First-principles data

| crystal | symmetry | case | method | remark | result |
|---|---|---|---|---|---|
| niobium(IV) carbide | Fm-3m | Pd interstitial | RPBE on r²SCAN geometries | not checked against measurements; the ideal crystal is unstable in this method; it pushes an atom of C off its site | Pd defect formation energy (reference: elemental bulk Pd) 6.78 eV |
| GeO2 with an amorphous structure | - | one H2 molecule, deepest energy well in a single cell, centered 3.01 Å from the closest atom of the undisturbed matrix, with a closest contact of 2.75 Å between H and O | r²SCAN on r²SCAN+rVV10 geometries | not checked against measurements; a learned potential made the glass | binding energy of the dissolved species in the host (free gas as zero, negative if bound) -0.07 eV |
| zirconium monocarbide | Fm-3m | substitutional Os on the C site, element-rich limits at μ_i = μ_i(pure element) or where a vacancy formation energy reaches zero, other compounds neglected | RPBE on r²SCAN geometries | not checked against measurements | defect formation energy of dissolved Os, Zr-rich chemical potentials, bulk Os reference 6.15 eV; defect formation energy of dissolved Os, C-rich chemical potentials, bulk Os reference 7.02 eV |
| zirconium mononitride | Fm-3m | B bound to the Zr vacancy, B with 3 N neighbors, incl. vacancy formation, μ_B from α-B, μ_Zr from elemental Zr | DFT (r2SCAN) | not checked against measurements | solution energy without ZPE correction 4.80 eV |
| hafnium diboride | P6/mmm | substitutional W on the Hf site | optB86b-vdW on r²SCAN geometries | not checked against measurements; may not be converged with the cell's size | heat of solution of tungsten (references: bulk W and bulk Hf) 2.77 eV |
| trimolybdenum silicide | Pm-3n | substitutional Ta on the Si site | DFT (r2SCAN) | not checked against measurements | heat of solution of tantalum (references: bulk Ta and bulk Si) 2.00 eV |
| tungsten semicarbide | P-31m | substitutional Be on the W site, element-rich limits at μ_i = μ_i(pure element) or where a vacancy formation energy reaches zero, other compounds neglected | optB86b-vdW on r²SCAN geometries | not checked against measurements | defect formation energy of dissolved Be, W-rich chemical potentials, bulk Be reference 0.77 eV; defect formation energy of dissolved Be, C-rich chemical potentials, bulk Be reference 0.69 eV |
| Ta5N6 | P63/mcm | Fe on N's site | DFT (r2SCAN) | not checked against measurements; the ideal crystal is unstable in this method | solution energy of Fe relative to bulk Fe and N2 3.40 eV |
| cobalt | Fm-3m | bound vacancy–sulfur pair, ferromagnetic phase, 12 Co in the first shell of S, counting vacancy creation, S2 gas as the sulfur source | r²SCAN on rescaled RPBE geometries | not checked against measurements; it has a very soft mode at the vacancy, so its vibrations are rough; this functional tends to overestimate metals' moments | heat of solution with the ZPE correction calculated in RPBE 0.56 eV |
| tantalum disilicide | P6_222 | Cl bound to the Ta vacancy, Cl neighbouring 5 Si and 1 Ta, vacancy creation included, Cl from HCl precursor giving off H2, Ta removed to its elemental phase | r²SCAN+rVV10 on rescaled r²SCAN geometries | not checked against measurements | solution energy without ZPE correction 6.72 eV; zero-point-corrected dissolution energy (zero-point term from r²SCAN) 6.72 eV |
| tungsten | Im-3m | bound vacancy–argon pair, Ar adjacent to 14 W, incl. vacancy formation, μ_Ar from Ar(g) | PBEsol on rescaled r²SCAN geometries | not checked against measurements | solution energy without ZPE correction 8.94 eV; zero-point-corrected dissolution energy (zero-point term from r²SCAN) 8.97 eV |
| an extra Y atom in fluorosilicate glass (SiOF) with 7% F | - | charge +3, Fermi level at mid-gap, mean over cells' lowest sites | HSE06 on r²SCAN geometries | not checked against measurements; the glass is a bond-switching model | insertion energy relative to an isolated Y atom -3.71 eV |
| Ti | P63/mmc | Sc on Ti's site | DFT (r2SCAN) | not checked against measurements | Sc defect formation energy (reference: elemental bulk Sc) 0.25 eV |
| interstitial Au atom in amorphous hydrogenated silicon carbonitride, a-SiCN:H, containing 39 at.% H | - | charge -1, Fermi level at the gap centre, ⟨lowest-energy site⟩ averaged over the simulation cells | HSE06 on r²SCAN geometries | not checked against measurements; the glass is a bond-switching model | insertion energy relative to an isolated Au atom -1.54 eV |
| MoP | P-6m2 | Pd on Mo's site | RPBE on r²SCAN geometries | not checked against measurements | heat of solution of palladium (references: bulk Pd and bulk Mo) 1.65 eV |
| titanium monosilicide | Pnma | substitutional Li on the Si site | PBEsol on r²SCAN geometries | not checked against measurements | heat of solution of lithium (references: bulk Li and bulk Si) 2.31 eV |